Simulation summary

Calculations on Ge on Al's site next to Zr on Al's site in α-Al2O3 in R-3c (charge -1, spin 1/2, about C3 symmetry, nucleus: Al with 6 O at 1.79 to 1.99 Å, 2.99 Å from the atom with the most spin, mean of 3 alike) with r2SCAN on HSE06 geometries (remark: the isotropic part lacks core polarization) yield an isotropic ²⁷Al hyperfine coupling a of 4.27 MHz and an axial ²⁷Al hyperfine coupling b (A∥ = a + 2b) of 0.41 MHz.
With HSE06 hybrid DFT, we obtain for a nearest-neighbor B$_{\mathrm{Al}}$–B$_{\mathrm{Al}}$ pair in aluminum nitride (AlN) (charge +1, spin 1/2, about C1 symmetry, nucleus: Al with 4 N at 1.88 to 1.93 Å, 4.29 Å from the atom with the most spin) (remark: the isotropic part lacks core polarization) an isotropic ²⁷Al hyperfine coupling a of 15.7 MHz and an axial ²⁷Al hyperfine coupling b (A∥ = a + 2b) of 2.75 MHz.